- LaCoIn5 (P4/mmm): r2SCAN bulk modulus 64 GPa
- GaSnO2 (R-3m): r2SCAN bulk modulus 147 GPa
- CaYPt2 (Pmn21): r2SCAN bulk modulus 86 GPa
- LaTiRh2Al (I-4m2): r2SCAN bulk modulus 117 GPa
- PrCrGe3 (P63/mmc): r2SCAN bulk modulus 81 GPa
- TiTa4Mo5 (P4/mmm): r2SCAN bulk modulus 227 GPa
- Ca4Rh2CuZn (P-6m2): r2SCAN+rVV10 bulk modulus 32 GPa
- MgGaF5 (Immm): r2SCAN bulk modulus 102 GPa
- YAgMgTe3 (P21/m): r2SCAN+rVV10 bulk modulus 48 GPa
- Mn3PS8 (R-3m): r2SCAN+rVV10 bulk modulus 42 GPa
- La5AuIn4 (P4/mmm): r2SCAN bulk modulus 52 GPa
- LaPtGa2 (Cmcm): r2SCAN bulk modulus 101 GPa
- AgGaSnSe4 (I-4): r2SCAN+rVV10 bulk modulus 34 GPa
- LaMgCuGe2 (I-4m2): r2SCAN bulk modulus 78 GPa
- MgCoRh2 (P4/mmm): r2SCAN bulk modulus 159 GPa
- IrSiTe (P21/c): r2SCAN bulk modulus 144 GPa
- Ba2TiSnO6 (Fm-3m): r2SCAN bulk modulus 169 GPa
- Nb8Zn (I4/mmm): r2SCAN bulk modulus 170 GPa
- alpha-gadolinium metaborate: r2SCAN bulk modulus 133 GPa
- Cr2(CN2)3 (chromium carbodiimide) (R-3c): r2SCAN bulk modulus 107 GPa
- BiCdSe2Br (Pnma): r2SCAN+rVV10 bulk modulus 41 GPa
- La4SiN2 (Cmcm): r2SCAN bulk modulus 77 GPa
- Rh4CuZnGa2 (P4/mmm): r2SCAN bulk modulus 212 GPa
- AlH3 (R-3c): r2SCAN bulk modulus 38 GPa; vs expt.: bulk modulus = 47.9 GPa (298 K, DAC XRD compression)